compound & space group & system & theory & result \\
\hline
HfNbO4 & I-4m2 & at 4 GPa & HSE06 hybrid DFT & density of states within about 0.2 eV of the Fermi level 0.434 states/eV per atom \\
NiB & Cmcm & - & rev-vdW-DF2 & density of states within about 0.2 eV of the Fermi level 0.295 states/eV per atom; mean Fermi velocity 4.649 10⁵ m/s \\